First-principles data

Compound; Space group; System; Method; Remark; Result
silicon; -; gallium at a substitutional site paired with zinc at a substitutional site; HSE06; -; "(-1/0) thermodynamic transition level above the valence band edge 0.23 eV; (-1/0) thermodynamic transition level below the conduction band edge 0.91 eV"
tetragonal AgCd2AlS4; I-42m, #121; sulfur monovacancy; HSE06; -; "(0/+2) thermodynamic transition level above the valence band edge 1.20 eV; (0/+2) thermodynamic transition level below the conduction band edge 1.27 eV"
KY3F10; Fm-3m; O on F's site, site 32f at 0.39 0.39 0.39; HSE06; -; "(-1/0) thermodynamic transition level above the valence band edge 3.57 eV; (-1/0) thermodynamic transition level below the conduction band edge 5.59 eV"
orthorhombic Mg3SeS2; Immm, #71; sulfur monovacancy; r2SCAN with HSE06 band edges; further charges may be stable; "(+1/+2) thermodynamic transition level above the valence band edge 1.89 eV; (+1/+2) thermodynamic transition level below the conduction band edge 1.33 eV; (0/+1) thermodynamic transition level above the valence band edge 2.33 eV; (0/+1) thermodynamic transition level below the conduction band edge 0.90 eV"